Simulation summary

- pyrite FeS2 (Pa-3, #205), (111) surface, 3 S termination above S, from the bulk band edges: r²SCAN ionization energy 6.55 eV
- NpBr4 (C2/m, #12): r²SCAN+rVV10 Np magnetic moment 2.93 μ_B